When Ni5InCu4Bi2 (Cm) is calculated with DFT-PBEsol, the mean distance from the In site to its 14 nearest neighbours is 2.782 Å.